First-principles data

| crystal | case | method | restoring force on HfF3 at 92.49 fs [eV/Å] | restoring force on HfF3 at 109.76 fs [eV/Å] | restoring force on HfF3 at 129.3 fs [eV/Å] | restoring force on HfF3 at 148.64 fs [eV/Å] | restoring force on HfF3 at 173.13 fs [eV/Å] | restoring force on HfF3 at 197.13 fs [eV/Å] |
|---|---|---|---|---|---|---|---|---|
| rearranged form of bare monoclinic HfO2(001), then modified (O replaced by 2 F: 2.8 per nm²) | recoil ejection of HfF3 from the surface, kick along the outward normal to the group HfF3 as a whole with ligands that it shared with its neighbours, which has 4 Hf-O and 3 F-Hf bonds to the surface and whose Hf lies 1.60 Å below the highest atom, 1.06 nm² cell at 0 K, one trajectory after a recoil of 30.52 eV | r2SCAN molecular dynamics | 2.79 | 2.22 | 2.90 | 2.71 | 2.67 | 1.92 |